First-principles data

post-reaction complex of the ligand exchange In(CH3)3 + SiF4 → In(CH3)2F + SiF3CH3 in the gas phase, multiplicity = 1 | PBE0-D3(BJ)//ωB97X-D3(BJ) (remark: not checked against measurements) | enthalpy relative to the separated reactants at 298 K -39.5 kJ/mol
monoclinic HfO2, N dopant on an O site paired with a Nb dopant on a Hf site, charge 0, on the O site with 4 Hf at 2.14 to 2.25 Å, atom: Hf with 6 O at 2.04 to 2.25 Å and 1 N at 2.19 Å, 2.2 Å from the defect | r2SCAN ΔSCF (remark: such values missed their lab check, which had only other elements; the frozen core may make Hf's shifts 10 to 20% too large) | E_B(Hf 4f) − E_B(Hf 4f, perfect crystal) -0.29 eV | Hf 4f BE shift due to initial-state effects, relative to the perfect lattice -0.18 eV | ΔE_B(Hf 4f) due to final-state effects (vs. the pristine host) -0.11 eV
rhodium (100) surface with adsorbed NH, 1.16 nm² of surface per periodic cell | r2SCAN+rVV10//rev-vdW-DF2 (remark: the surface itself rearranges) | ΔE_f per adsorbate at 12.0 nm^-2 vs. NH3(g) and H2(g), mean 0.25 eV | ΔE_f per adsorbate at 13.8 nm^-2 vs. NH3(g) and H2(g), mean 0.32 eV
diamond cubic Si (Fd-3m), Pt on Si's site next to interstitial Li, charge -1, spin 1, about Cs symmetry, nucleus: Si with 4 Si at 2.35 to 2.37 Å, 3.7 Å from the atom with the most spin, mean of 2 alike | hybrid DFT (HSE06) (remark: the ground state is unsure; sensitive to the k-mesh) | integrated spin magnetization in the atom's Voronoi volume 0.042 electrons | integrated s spin density inside the atomic PAW sphere 0.004 electrons | p-projected spin magnetization within the atom's PAW sphere 0.010 electrons | d contribution to the site's PAW-sphere spin magnetisation 0.003 electrons
ClF3 on a fluorinated bixbyite In2O3(111) slab with 3.4 F in bridging sites per nm², coverage 0.56 per nm², reacted: split into FCl (on O) and 2 × F (on In), 2 Cl-F bonds opened | r2SCAN+rVV10 (remark: not checked against measurements; other products may be lower) | reactive adsorption energy relative to the gas-phase molecule (negative = exothermic) -2.93 eV
amorphous InZnO_x (In/Zn = 1/2), In atom (bonded to 5 O; to 6 O without the defect; 2.61 Å from the defect) at an O vacancy (charge 0; the missing O was bonded to 2 In and 2 Zn; nearest metals In at 1.7 Å, Zn at 2.1 Å, Zn at 2.4 Å, In at 2.6 Å and Zn at 3.2 Å) | HSE06 on r2SCAN geometries (remark: such values missed their lab check, which had only other elements; a learned potential made the glass; it may ionize in a larger cell) | ¹¹⁵In quadrupolar coupling constant C_Q 298 MHz
Ta4N5 (I4/m), C bound to the Ta vacancy, C neighboring 1 N, matrix N moved off the regular sites, counting the energy to form the vacancy, diamond as C source, removed Ta sent to its elemental reservoir | RPBE on rescaled r2SCAN geometries (remark: not checked against measurements; a site further from the vacancy may bind it more) | heat of solution without zero-point correction 4.76 eV
hydroxylated wurtzite ZnO(0001) with 5.6×10¹⁴ cm⁻² bridging OH groups, reaction OH* + MeOH → OMe* + H2O (surface group's replacement), cell cross-section 1.08 nm² parallel to the surface | HSE06-D3(BJ)//r2SCAN+rVV10 (remark: not checked against measurements; the polar slab has an unscreened field) | E_ads before reaction (negative = bound) -0.97 eV | E(separated products, best site found) − E(separated reactants) -0.11 eV
amorphous In-Ga oxide (In:Ga = 3:1), O atom (neighbours In at 2.05 Å (which has 4 O), In at 2.11 Å (6 O), In at 2.13 Å (4 O); 2.97 Å from the defect) at an O vacancy with one H 3.7 Å away (charge -1; as H on metal; the missing O was bonded to 2 In and 1 Ga; the metals nearest to the vacant site are In at 2.0 Å, In at 2.0 Å, In at 3.4 Å, In at 3.4 Å and In at 3.5 Å) | DFT (r2SCAN) (remark: such values missed their lab check; a learned potential made the glass; metals trap two of the electrons, and in HSE06 such forms are almost never as stable as charge +1) | oxygen-17 quadrupolar coupling C_Q 5.28 MHz | electric field gradient asymmetry parameter 0.34
4H-SiC (P63mc), vanadium (V, which isn't a vacancy) on Si's site next to interstitial H, on the quasi-cubic site of Si, net spin 0 μB at charge +2 and 1 μB at charge +1 | DFT (r2SCAN) (remark: such values missed their lab check) | Franck–Condon energy E_FC in final charge state +2, from the ground-state geometry of initial charge state +1 0.47 eV | S_HR in charge state +2, from the geometry of charge state +1 9.2 | effective harmonic phonon energy of the q = +2 potential energy curve in the +2/+1 configuration coordinate diagram 45 meV | Franck–Condon energy E_FC in final charge state +1, from the ground-state geometry of initial charge state +2 0.41 eV | S_HR in charge state +1, from the geometry of charge state +2 9.2 | effective harmonic phonon energy of the q = +1 potential energy curve in the +2/+1 configuration coordinate diagram 38 meV
CH3CH2O adsorbed on Mo(110) precovered with 1.7 PhEt per nm², 1.75 nm² cell, PhEt: ethylbenzene | r2SCAN+rVV10//rev-vdW-DF2 (remark: the same calculation in rev-vdW-DF2 missed its lab check on clean surfaces; the search may have missed a lower arrangement of the layer; the clean surface's cell may differ in width) | change in adsorption energy relative to the clean surface (positive = weaker binding) 0.25 eV
A-type La2O3, Al dopant on a La site paired with a vacancy on the O sublattice, charge -1, spin 1/2, on the O site with 4 La at a mean 2.39 Å, about Cs symmetry, nucleus: Al with 3 O at 1.84 to 1.86 Å, part of the defect, 3.93 Å from the atom with the most spin | hybrid DFT (HSE06) (remark: the isotropic part lacks core polarization) | isotropic ²⁷Al HFCC 4.64 MHz | axial part b of the aluminum-27 hyperfine interaction (A∥ = A_iso + 2b) 0.75 MHz
wurtzite GaN, Cd dopant on a Ga site paired with a F dopant on a N site, charge 0, spin 1/2, about C1 symmetry, nucleus: Ga with 4 N at 1.93 to 1.96 Å, 3.12 Å from the atom with the most spin | hybrid DFT (HSE06) (remark: this charge is never the stable one) | ⁶⁹Ga quadrupole coupling constant 3.06 MHz | asymmetry parameter η 0.86 | integrated spin magnetization in the atom's Voronoi volume 0.010 electrons | integrated s spin density inside the atomic PAW sphere 0.004 electrons | p-projected spin magnetization within the atom's PAW sphere 0.004 electrons | d contribution to the site's PAW-sphere spin magnetisation 0.002 electrons
silicon oxidation by aqueous H2O2 in the cluster approximation (Si-Si bond of SiH(SiH3)2-SiH3), stepwise oxidation mechanism, 4 additional explicit waters, etchant concentration 1 mol/L | ωB97M-V/SMD//B3LYP-D4 (remark: this method missed its lab check; no saddle was found, so a constrained structure stands in for it) | electronic energy change from the separated reactants to the first transition state (forming the Si-O bond) 46.3 kJ/mol
MgO (Fm-3m), Mn dopant on a Mg site, Q = +1, spin-2 state, approximately tetragonal D_4h symmetry | hybrid DFT (HSE06) | combined contribution of all magnesium atoms to the net spin magnetisation 0.01 electrons | combined contribution of all manganese atoms to the net spin magnetisation 3.77 electrons | combined contribution of all oxygen atoms to the net spin magnetisation 0.22 electrons
FeCo (Pm-3m), under (110)[001] shear, all other stress components relaxed | DFT-PBEsol | bond distance r_Co–Fe (bond with the largest elongation, shear strain 17.5%) 2.685 Å
amorphous indium gallium zinc oxide with an atomic ratio of In:Ga:Zn = 2:1:2, O vacancy holding one H (charge 0; as H on metal; the missing O was bonded to 1 In and 3 Zn; nearest metals Zn at 1.8 Å, Zn at 2.3 Å, Zn at 2.3 Å, In at 3.1 Å and Zn at 3.6 Å) | HSE06 on r2SCAN geometries (remark: not checked against measurements; a learned potential made the glass; this form is never the stable one in HSE06) | standard deviation of the full EPR spectrum due to In, Ga and H hyperfine splittings 597.9 mT | square root of the second central moment of the full EPR spectrum due to In, Ga and H hyperfine interactions without the nucleus contributing most 8.6 mT | effective fraction of the ~160-atom cell over which the spin is delocalised (participation ratio) 0.029
amorphous Si3N4 with 4.3 NH2 and 4.3 NH per nm², etch step (*N)SiF3 + HF(g) + NH3(g) → *NH + NH3(g) + SiF4(g) (HF breaking the last Si-N back bond, with NH3 as the proton's relay; once the site has reacted with 2 HF), at the Si that starts bonded to F at 1.58, F at 1.58, F at 1.58 and N at 1.67 Å, whose 1.67 Å bond breaks, 1.16 nm² cell | r2SCAN+rVV10 (remark: one patch of a glass that a learned potential made; one site of one small amorphous model; the surface is metastable, as it has a lower form) | zero-point correction to the activation barrier (from an intermediate) -0.12 eV | ZPE correction to the transition-state energy relative to the separated reactants 0.12 eV | ΔZPE for co-adsorption of both molecules prior to reaction 0.14 eV
amorphous HfO2/amorphous In3GaZn2O8 heterostructure, O vacancy (charge 0; 4.0 Å into the amorphous In3GaZn2O8 from the interface; nearest its centre are O at 1.5 Å, In at 2.0 Å and Zn at 2.1 Å) in a stack | PBEsol on HSE06 geometries (remark: atoms' shifts narrowly missed their lab check; one small model of the interface; includes a wider rearrangement of the stack; atoms move off their sites; the defect has rebonded away from its first site) | defect-induced O 1s XPS binding energy shift in the initial-state approximation for the one atom of the higher-valued of 2 types located 3.5 Å from the center of the defect 0.05 eV | initial-state contribution to the defect-induced O 1s binding-energy shift ΔE_B of an individual atom 3.6 Å from the defect center (algebraically 3rd highest of 3 distinct shifts at that distance) 0.10 eV | defect-induced initial-state O 1s binding-energy shift for one atom 3.6 Å from the defect center (2nd highest value among 3 site types at that distance) 0.31 eV | initial-state ΔBE(O 1s) due to the defect (single atom, highest ΔBE of 3 site types 3.6 Å from defect center) 0.45 eV | defect-induced In 3d core-level binding-energy shift without final-state effects, for an individual atom 3.6 Å from the defect centre 0.22 eV
amorphous InZnO_x (In/Zn = 5/1), O atom (bonded to 3 In and 1 Zn at 1.97 to 2.29 Å), defect-free, melt-quenched sample 5 | HSE06 on r2SCAN geometries (remark: such values missed their lab check; a learned potential made the glass) | oxygen-17 quadrupolar coupling C_Q 1.06 MHz
reaction of SiH2I2 with SiH2Cl2 to form SiHCl2SiHI2 and H2 in the gas phase | PBE0-D3(BJ)//ωB97X-D3(BJ) (remark: not checked against measurements) | ΔH_rxn at 298 K -3.9 kJ/mol
InGaZnO4 (P2/m), Sn on Ga's site next to a vacancy of In, with its cations ordered, on the In site with 6 O neighbours at a mean 2.19 Å, net spin 2 μB at charge +2 and 1 μB at charge +1 | hybrid DFT (HSE06) (remark: the same atoms are lower as another defect; such energies were too low in their lab check) | E_em for electron capture at q = +2 (vertical, if radiative) 1.21 eV | E_abs for hole photoemission to the valence band from q = +2 (vertical) 1.81 eV
bare W(110), O atom (bonded to H, and to 3 W of the surface) of intact adsorbed OH, coverage 0.88 per nm² | PBEsol ΔSCF on r2SCAN+rVV10 geometries (remark: not checked against measurements) | XPS chemical shift of O 1s vs. O bonded to 2 H in H2O(g) (adsorbate-free surface work function added) -2.16 eV
α-Al2O3 (R-3c), C on O's site next to Ge on Al's site, in its lowest form at each charge | DD-r2SCAN (remark: the supercell may bias an open shell's anisotropy; not checked against measurements) | dE_f/dε for biaxial strain in the (001) plane, tension positive, q = 0 -202 meV/% | lowest slope of formation energy vs. tensile strain among defect orientations, uniaxial stress along [100], charge 0 -90 meV/% | rate of change of the formation energy with uniaxial-stress tensile strain along [100], q = 0, highest value over orientations -55 meV/%